First-principles data

r2SCAN+rVV10 predicts that trigonal ordered W0.25Mo0.75SeS (space group #156) (at T = 300 K) has a force from third-order IFCs as % of that from second-order IFCs at classical thermal displacements of 12, a percent 4-phonon contribution to τ⁻¹ of heat-carrying phonons of 2 and a percentage of lattice thermal conductivity from wave-like tunnelling of 0.00.
r2SCAN and PBEsol+U gives triclinic YZr4O9 (space group #1) (remark: signs depend on the cell's orientation) a piezoelectric stress coefficient e21 of -0.12 C/m2, a piezoelectric stress coefficient e22 of 0.42 C/m2, a piezoelectric stress coefficient e23 of -0.30 C/m2, a piezoelectric stress coefficient e24 of 0.06 C/m2, a piezoelectric stress coefficient e25 of -0.36 C/m2 and a piezoelectric stress coefficient e26 of 0.74 C/m2.
r2SCAN+U and HSE06 predicts that monoclinic BiMnO(PO4) (space group #14) has a static dielectric constant of 14.2.
DFT (r2SCAN) predicts that tetragonal MgPa4O10 (space group #87) has a vibrational free energy F_vib at T = 50 K of 53 meV/atom, a vibrational free energy F_vib at T = 100 K of 51 meV/atom, a vibrational free energy F_vib at T = 200 K of 40 meV/atom, a vibrational free energy F_vib at T = 298 K of 21 meV/atom, a vibrational free energy F_vib at T = 600 K of -78 meV/atom and a vibrational free energy F_vib at T = 1000 K of -266 meV/atom.
DFT (r2SCAN) gives orthorhombic ordered Hg0.25Zn0.75O (space group #31) a mean linear thermal expansivity at 1300 K of 5.5 10⁻⁶/K.
DFT (r2SCAN) gives monoclinic CaNb2F12 (space group #5) (remark: signs depend on the cell's orientation) a nonlinear optical coefficient d22 of -0.11 pm/V, a nonlinear optical coefficient d16 of 0.10 pm/V, a nonlinear optical coefficient d23 of 0.00 pm/V and a nonlinear optical coefficient d14 of 0.00 pm/V.
r2SCAN+U and HSE06 predicts that monoclinic MgFeCr4O8 (space group #8) (remark: signs depend on the cell's orientation) has a piezoelectric constant d11 of 0.3 pC/N, a piezoelectric constant d12 of 0.4 pC/N, a piezoelectric constant d13 of -0.7 pC/N, a piezoelectric constant d15 of -0.4 pC/N, a piezoelectric constant d24 of -1.5 pC/N and a piezoelectric constant d26 of -2.6 pC/N.
r2SCAN+U predicts that 6H-strontium manganite (space group #194) has a V/N of 11.4 Å^3/atom.
DFT (r2SCAN) gives orthorhombic ordered Mg2.5Zn0.5N2 (space group #59) (at T = 600 K) an a-axis lattice thermal conductivity of 3.9 W/m·K, a b-axis lattice thermal conductivity of 3.2 W/m·K and a κph ∥ c of 3.8 W/m·K.
DFT (r2SCAN) predicts that monoclinic Y3ScS6 (space group #11) (at T = 600 K) has a force from third-order IFCs as % of that from second-order IFCs at classical thermal displacements of 23, a percent 4-phonon contribution to τ⁻¹ of heat-carrying phonons of 8 and a percentage of lattice thermal conductivity from wave-like tunnelling of 20.
DFT (r2SCAN) gives Ba2AlH7 (space group C2/c) (at 600 K) a wavenumber below which modes carry 50% of the heat in a polycrystal with 100 nm grains of 44 cm^-1 and a wavenumber below which modes carry 90% of the heat in a polycrystal with 100 nm grains of 93 cm^-1.
DFT (r2SCAN) gives AgAlCr4Se8 (space group F-43m) (at 600 K) a lattice contribution to the thermal conductivity of 2.6 W/m·K, an isotopically pure lattice thermal conductivity of 2.7 W/m·K, a κL at 100 nm grain size of 1.6 W/m·K, a lattice thermal diffusivity αL of 1.4 mm²/s, a CV/V of 1.89 MJ/(m³ K) and an anharmonic phonon linewidth as a percentage of phonon frequency (weighted by heat capacity) of 2.4.